HSE06@PBE predicts that BaCaHf₂O₆ (P4/mmm, no. 123) (using the BaSrHf₂O₆ cell parameters) has a calculated band gap of 5.4 eV.